Simulation summary

crystal	space group	system	method	remark	result
La$_{12}$Y$_{3}$In	P4/mmm	neutral lanthanum-on-yttrium antisite (La$_\text{Y}$) (site 1 of 2), supercell of 32 atoms	HISS	-	N(E) within ~0.4 eV of E$_{F}$ 1.151 states/eV per atom
Pt$_{2}$S$_{3}$Se	Cm	isolated sheet, 1L	r2SCAN-L	doubtful: it includes the strain energy of another functional's geometry	ΔH$_{f}$ -0.39 eV atom⁻¹
ZnAlGaSeTe$_{3}$	P1	-	DFT (r2SCAN)	-	bulk elastic modulus 37 GPa
(100)-oriented YbFe$_{4}$Ge$_{2}$ surface	P4$_{2}$/mnm	3.5 Å thick layer	DFT (PBEsol)	-	maximum local spin moment 2.372 Bohr magnetons
Ag$_{5}$Zn$_{2}$Ga$_{4}$	C2/m	-	DFT (r2SCAN)	-	V/N 16.8 Å³/atom
(001)-oriented Nb$_{2}$Ni$_{7}$ surface	C2/m	5.9 Å thick layer	DFT (r2SCAN)	doubtful	N(E) within ~0.2 eV of E$_{F}$ 1.050 states/eV per atom
chromium gallium carbide	R3m	-	PBEsol+DMFT	-	largest screened d-shell local moment in the paramagnetic phase 0.297 Bohr magnetons; largest instantaneous d-shell moment m$_{inst}$ 1.928 Bohr magnetons; quasiparticle mass renormalisation 1.314
V$_{3}$S$_{2}$	I4/mmm	isolated sheet, 3L	rev-vdW-DF2	-	work function Φ 4.51 eV